First-principles data

Compound	Symmetry	System	Functional	Calculated lowest direct band-gap energy E_dir [eV]
caesium silver antimony chloride double perovskite	Fm3̄m, No. 225	biaxially strained by -1% in the (110) plane	HSE06@PBE	3.284